Task: estimate the SevenNet-0 (machine-learned potential) result for Pd2Co5 in C2/m, No. 12 (remark: without LO-TO splitting).
Answer: highest optical phonon frequency at Γ 221 cm-1

Task: estimate the optB88-vdW result for InZr2Te4 in P2/m, No. 10.
Answer: density of states N(E) averaged over approximately EF ± 0.2 eV 0.459 states/eV per atom

Task: estimate the HSE06 hybrid DFT result for GeTe2 in I4/mcm.
Answer: cell volume per atom 27.7 Å^3/atom

Task: estimate the r2SCAN meta-GGA result for KPtO6I in P312.
Answer: ΔEf -0.86 eV/atom